formula, system, functional, remark, X-ray absorption onset E_onset at the O K edge (0.25 Mb criterion) [eV], O K-edge XAS centroid (528–548 eV) [eV], O K-edge NEXAFS peak position (1st of 2) [eV], "E_peak (O K-edge XAS, 2nd of 2 peaks) [eV]"
amorphous InGaZnO4 (cooled at 270 K/ps), "O atom (neighbours Ga at 1.87 Å (which has 4 O), Ga at 1.88 Å (4 O), In at 2.20 Å (6 O)), defect-free, quenched sample 2, 1 eV broadening, energy scale calibrated to ZnO's measured peak", r2SCAN with a full core hole, such values missed their lab check; a learned potential made the glass, 532.46, 538.37, 534.6, 538.2